Task: estimate the r2SCAN meta-GGA result for Y2AgBiO6 (R3).
Answer: formation enthalpy -2.25 eV per atom

Task: estimate the r2SCAN meta-GGA result for HfTaMo (I4mm).
Answer: formation enthalpy -0.05 eV per atom

Task: estimate the r2SCAN meta-GGA result for AgVF6 (C2/m).
Answer: formation enthalpy -2.55 eV per atom

Q: What does r2SCAN meta-GGA give for BaBe₂(BO₃)₂ (C2/c)?
A: The formation enthalpy is -2.96 eV per atom.

Q: What does r²SCAN+rVV10 give for Al2SnSe4 (I4/m)?
A: The formation enthalpy is -0.76 eV per atom.

Task: estimate the r²SCAN+U result for Mg₆CoMnO₈ (P4/mmm).
Answer: formation enthalpy -2.67 eV per atom

Q: What does r2SCAN meta-GGA give for TiCrGe (I4/mmm)?
A: The formation enthalpy is -0.44 eV per atom.

Q: What does r2SCAN meta-GGA give for Ta6Nb3Te2S3 (P21/m)?
A: The formation enthalpy is -0.62 eV per atom.

Q: What does r2SCAN meta-GGA give for NiPd₆Zn₂ (Fmmm)?
A: The formation enthalpy is -0.31 eV per atom.

Task: estimate the r2SCAN meta-GGA result for La₃In₂Ga₄ (C2/m).
Answer: formation enthalpy -0.73 eV per atom

Q: What does r2SCAN meta-GGA give for Li₄SiSe₄ (Cmcm)?
A: The formation enthalpy is -1.14 eV per atom.

Task: estimate the r2SCAN meta-GGA result for Na₃Cr₂PaS₆ (C2/m).
Answer: formation enthalpy -1.43 eV per atom

Task: estimate the r2SCAN meta-GGA result for La₂CuZnAs₂O₂ (P4̄m2).
Answer: formation enthalpy -2.00 eV per atom

Task: estimate the r²SCAN+rVV10 result for C₆H₂O₂F₄ (P2₁/c).
Answer: formation enthalpy -0.82 eV per atom

Q: What does r²SCAN+U give for V₂O₂F₃ (P1̄)?
A: The formation enthalpy is -2.88 eV per atom.

Task: estimate the r²SCAN+rVV10 result for Hg3CdH4 (Immm).
Answer: formation enthalpy 0.14 eV per atom

Q: What does r²SCAN+rVV10 give for YAuTe₂ (Ima2)?
A: The formation enthalpy is -1.04 eV per atom.

Task: estimate the r2SCAN meta-GGA result for Gd₂(CN₂)NBr (Cmmm).
Answer: formation enthalpy -1.46 eV per atom

Q: What does r2SCAN meta-GGA give for Ca₂YAg₂ (P4/mbm)?
A: The formation enthalpy is -0.22 eV per atom.

Task: estimate the r2SCAN meta-GGA result for RbGaBP₂O₈(OH) (P2₁/c).
Answer: formation enthalpy -2.32 eV per atom

Q: What does r²SCAN+rVV10 give for KAg₂PSe₃S (Cm)?
A: The formation enthalpy is -0.49 eV per atom.

Q: What does r2SCAN meta-GGA give for TiMnNiAl (F4̄3m)?
A: The formation enthalpy is -0.39 eV per atom.

Q: What does r²SCAN+U give for Cu₂Mn(AsO₄)₂ (P1̄)?
A: The formation enthalpy is -1.36 eV per atom.

Q: What does r2SCAN meta-GGA give for silver hexafluorotantalate (P3̄1c)?
A: The formation enthalpy is -2.96 eV per atom.

Task: estimate the r2SCAN meta-GGA result for ZrAgZnSn (Pmmm).
Answer: formation enthalpy -0.28 eV per atom

Task: estimate the r2SCAN meta-GGA result for CrNiP₂ (P6₃/mmc).
Answer: formation enthalpy -0.43 eV per atom

Q: What does r²SCAN+rVV10 give for NaSr₂LaSe₄ (P2/m)?
A: The formation enthalpy is -2.18 eV per atom.

Task: estimate the r²SCAN+rVV10 result for Rb₂Ag₃Cl₈ (P4/mmm).
Answer: formation enthalpy -1.13 eV per atom

Task: estimate the r2SCAN meta-GGA result for HfZrCo₂Ir₂Zn₂ (P4̄m2).
Answer: formation enthalpy -0.51 eV per atom

Task: estimate the r2SCAN meta-GGA result for LiYZn2Ge2 (P-3m1).
Answer: formation enthalpy -0.55 eV per atom

Task: estimate the r2SCAN meta-GGA result for BaAcPuO₆ (P3̄1c).
Answer: formation enthalpy -2.96 eV per atom

Task: estimate the r²SCAN+rVV10 result for C10H8I4N2Pd (P21/c).
Answer: formation enthalpy 0.02 eV per atom